{"formula": "amorphous SiO2 with 4.1 OH per nm²", "case": "reaction O-H* + SiMe3(OEt) → O-SiMe3* + EtOH (first ligand exchange), 1.45 nm² cell", "xc": "rev-vdW-DF2//r2SCAN+rVV10", "remark": "not checked against measurements; one patch of a glass that a learned potential made", "ΔE_ads before reaction (negative if bound) [eV]": -1.01, "overall reaction energy, from separated reactants to separated products [eV]": -0.43, "E(adsorbed products) − E(separated reactants), before desorption [eV]": -1.08, "product desorption energy [eV]": 0.66}
{"formula": "Si(100)-(2×1), with one Cl on each dimer atom", "case": "etch step (*Si)2(*SiCl)SiCl + HF(g) → (*Si)2SiClF + *SiHCl (HF breaking the Si-Si dimer bond), 1.18 nm² cell", "xc": "HSE06-D3(BJ)//r2SCAN+rVV10", "remark": "not checked against measurements", "energy of adsorption before reaction (negative = favourable) [eV]": -0.13, "reaction energy from separated reactants to product [eV]": -0.42}